Computed values

[r²SCAN] cubic Ca3Co4P4(211) slab (I-43m), top layer Ca (out of CaCoP), then P: WF = 2.7 eV
[r²SCAN] MnAu2 (I4/mmm), (110) surface, ending in MnAu2 over MnAu2: WF = 4.6 eV